Computed values

| Formula | Symmetry | Case | Theory | Result |
|---|---|---|---|---|
| LaRuNAs | P4/nmm | (100) surface, 8.1 Å film | r²SCAN | electronic DOS in a window of about ±0.2 eV centered on the Fermi energy 0.316 states/eV per atom |
| 9R Cu | - | (0001)-oriented surface, 12.4 Å film | HSE06 | electronic DOS in a window of about ±0.2 eV centered on the Fermi energy 0.249 states/eV per atom |
| hexagonal PtCaGe | P-62m, hexagonal | (10-10)-oriented surface, 18.2 Å film | r²SCAN | electronic DOS in a window of about ±0.2 eV centered on the Fermi energy 0.387 states/eV per atom |
| ZrNiSi2 | Cmcm | (100) surface, 9.2 Å film | HISS | electronic DOS in a window of about ±0.2 eV centered on the Fermi energy 0.360 states/eV per atom |
| hexagonal AuSrP | P-6m2, hexagonal | (11-20)-oriented surface, 6.4 Å film | LDA | electronic DOS in a window of about ±0.2 eV centered on the Fermi energy 0.163 states/eV per atom |
| tetragonal In2Sc4O | I4/mmm, tetragonal | (001)-oriented surface, 22.6 Å film | vdW-DF | electronic DOS in a window of about ±0.2 eV centered on the Fermi energy 0.576 states/eV per atom |
| CoPt2Ni | P4/mmm | (110) surface, 5.7 Å film | r²SCAN | electronic DOS in a window of about ±0.2 eV centered on the Fermi energy 0.897 states/eV per atom; degree of spin polarisation around EF -64.01 %; largest local magnetic moment (spin contribution) 2.278 Bohr magnetons |
| rhombohedral ZrScPSe | R3m, rhombohedral | - | v2-sregTM | electronic DOS in a window of about ±0.2 eV centered on the Fermi energy 0.294 states/eV per atom; average vF 3.164 10⁵ m/s |